DFT results

We ran transition-state theory on optB88-vdW//r2SCAN+rVV10 on bis(ethylcyclopentadienyl)ruthenium adsorbed on bare Ru(10-10) (0.92 nm² cell, gas at 10 Pa) (remark: not checked against measurements; crowded by its periodic images; its electronic state is in doubt; r2SCAN+rVV10's magnetism here may be an artefact; the adsorbed molecule has a nearly broken bond) and found that its lg θ$_{eq}$ for molecular adsorption at 250 °C, with no reactions considered is 0.0. When (cyclopentadienyl)tris(dimethylamido)zirconium adsorbed on a full inhibitor layer of butanethiol (bound by BuSH → C4H9S* + ½ H2; 5.6 per nm²), less one molecule per cell, on bare TiN(100) (1.78 nm² cell, gas at 10 Pa) is calculated with transition-state theory on optB88-vdW//r2SCAN+rVV10 (remark: not checked against measurements; its electronic state is in doubt; the reference layer relaxed to a lower form; with estimated vibrations), the lg θ$_{eq}$ for molecular adsorption at 250 °C, with no reactions considered is -7.8. When MoO2Cl2 adsorbed on a full inhibitor layer of (dimethylamino)dimethyl(3,3,3-trifluoropropyl)silane (bound by SiMe2(C2H4CF3)(NMe2) + H* → SiC5H10F3* + C2H7N; 2.1 per nm²) on non-crystalline SiO$_2$ with 4.1 surface OH groups per square nanometer (1.45 nm² cell, gas at 10 Pa) is calculated with transition-state theory on rev-vdW-DF2//r2SCAN+rVV10 (remark: not checked against measurements; one patch of a glass that a learned potential made; the slab has a lower form; with estimated vibrations), the lg θ$_{eq}$ for molecular adsorption at 400 °C, with no reactions considered is -10.1. When HfCl4 adsorbed on a full inhibitor layer of (dimethylamino)trimethylsilane (bound by SiMe3(NMe2) → SiC3H9* + C2H6N*; 1.1 per nm²) on molybdenum (110) surface with an ordered (2×1) oxygen adlayer in three-fold hollows at half-monolayer coverage (1.82 nm² cell, gas at 10 Pa) is calculated with transition-state theory on r2SCAN+rVV10 (remark: not checked against measurements; with estimated vibrations), the lg θ$_{eq}$ for molecular adsorption at 250 °C, with no reactions considered is -0.9. When tetrakis(dimethylamido)zirconium adsorbed on a full inhibitor layer of aniline (bound by aniline → C6H6N* + ½ H2; 2.7 per nm²) on bare W(110) slab (1.48 nm² cell, gas at 10 Pa) is calculated with transition-state theory on optB88-vdW//r2SCAN+rVV10 (remark: not checked against measurements; with estimated vibrations), the lg θ$_{eq}$ for molecular adsorption at 250 °C, with no reactions considered is -4.7. When H2O adsorbed on a full inhibitor layer of CF3COOH (bound by CF3COOH + OH* → C2O2F3* + H2O; 4.2 per nm²) on non-crystalline HfO$_2$ with 6.7 surface OH groups per square nanometer (1.19 nm² cell, gas at 10 Pa) is calculated with transition-state theory on r2SCAN+rVV10 (remark: this method missed its lab check on layers' densities and losses; one patch of a glass that a learned potential made), the lg θ$_{eq}$ for molecular adsorption at 250 °C, with no reactions considered is -0.8. When H2 adsorbed on amorphous Ta$_2$O$_5$ with 4.7 OH per nm² after the reaction O-H* + Ru(EtCp)(dmpd) → O-Ru(EtCp)* + Hdmpd (1.27 nm² cell, gas at 10 Pa) is calculated with transition-state theory on ωB97M-V//r2SCAN+rVV10 (remark: not checked against measurements; a bond of the adsorbed molecule is much longer than in the gas; one patch of a glass that a learned potential made; the precursor's own reaction is doubtful; the slab has a lower form), the lg θ$_{eq}$ for molecular adsorption at 250 °C, with no reactions considered is -5.7. When (cyclopentadienyl)trimethoxohafnium adsorbed on a full inhibitor layer of acetylacetone (enol) (bound by Hacac → C5H7O2* + ½ H2; 2.7 per nm²) on bare Cu(111) slab (1.48 nm² cell, gas at 10 Pa) is calculated with transition-state theory on rev-vdW-DF2//r2SCAN+rVV10 (remark: not checked against measurements; the inhibitors move aside, over an unknown barrier; with estimated vibrations), the lg θ$_{eq}$ for molecular adsorption at 250 °C, with no reactions considered is -10.9. We ran transition-state theory on rev-vdW-DF2//r2SCAN+rVV10 on bis(ethylbenzene)molybdenum adsorbed on amorphous WO$_3$ with 4.1 OH/nm² (model of the native oxide on W) (1.46 nm² cell, gas at 10 Pa) (remark: not checked against measurements; an electron probably moves on adsorption; one patch of a glass that a learned potential made; the adsorbed molecule is an ion) and found that its lg θ$_{eq}$ for molecular adsorption at 250 °C, with no reactions considered is -1.5. We ran transition-state theory on rev-vdW-DF2//r2SCAN+rVV10 on tetrakis(dimethylamido)hafnium adsorbed on a full inhibitor layer of aniline (bound by aniline + OH* → C6H6N* + H2O; 3.3 per nm²), less one molecule per cell, on hydroxylated hexagonal La2O3(0001), with 10.0 OH per nm² (1.20 nm² cell, gas at 10 Pa) (remark: not checked against measurements; the slab has a lower form; the surface has many forms, and lower ones may exist; with estimated vibrations) and found that its lg θ$_{eq}$ for molecular adsorption at 250 °C, with no reactions considered is -8.5. When triisobutylaluminium adsorbed on a-Si$_3$N$_4$ with an areal density of 4.3 per nm² for NH$_2$ and 4.3 per nm² for NH (2.33 nm² cell, gas at 10 Pa) is calculated with transition-state theory on ωB97M-V//r2SCAN+rVV10 (remark: not checked against measurements; one patch of a glass that a learned potential made; the slab has a lower form), the lg θ$_{eq}$ for molecular adsorption at 250 °C, with no reactions considered is 0.0. When MoO2Cl2 adsorbed on a full inhibitor layer of acetic acid (bound by AcOH → C2H3O2* + ½ H2; 5.2 per nm²), less one molecule per cell, on bare TaN(100) (cubic, distorted) (1.54 nm² cell, gas at 10 Pa) is calculated with transition-state theory on rev-vdW-DF2//r2SCAN+rVV10 (remark: not checked against measurements; its electronic state is in doubt; the ideal slab's distortion is peculiar to this cell; with estimated vibrations), the lg θ$_{eq}$ for molecular adsorption at 400 °C, with no reactions considered is 0.0. When MoCl5 adsorbed on GaN(0001) with 3/4 ML OH and 1/4 ML H$_2$O on the top-layer Ga atoms (1.05 nm² cell, gas at 10 Pa) is calculated with transition-state theory on rev-vdW-DF2//r2SCAN+rVV10 (remark: not checked against measurements; a lower, reacted state exists; includes a surface proton's move; the polar slab has an unscreened field; the slab has a lower form), the lg θ$_{eq}$ for molecular adsorption at 250 °C, with no reactions considered is -0.2. We ran transition-state theory on optB88-vdW//r2SCAN+rVV10 on tricarbonyl(2,3-dimethylbutadiene)ruthenium adsorbed on (OH + H)/Si(100)-(2×1) (1 OH and 1 H per dimer, all OH on the same side of the row) (1.18 nm² cell, gas at 10 Pa) (remark: not checked against measurements) and found that its lg θ$_{eq}$ for molecular adsorption at 250 °C, with no reactions considered is -6.9. When H2 adsorbed on a full inhibitor layer of ethanol (bound by EtOH + OH* → C2H5O* + H2O; 4.5 per nm²) on hydroxylated monoclinic ZrO2(-111), with 4.5 bridging OH per nm² (1.33 nm² cell, gas at 10 Pa) is calculated with transition-state theory on r2SCAN+rVV10 (remark: this method missed its lab check on layers' densities and losses), the lg θ$_{eq}$ for molecular adsorption at 250 °C, with no reactions considered is -8.1. We ran transition-state theory on optB88-vdW//r2SCAN+rVV10 on tetrakis(dimethylamido)hafnium adsorbed on a full inhibitor layer of butanethiol (bound by BuSH → C4H9S* + H*; 4.4 per nm²) on bare NiSi(010), in the setting Pnma, whose b is the shortest axis (1.13 nm² cell, gas at 10 Pa) (remark: not checked against measurements; crowded by its periodic images; the slab has a lower form; with estimated vibrations) and found that its lg θ$_{eq}$ for molecular adsorption at 250 °C, with no reactions considered is -6.1.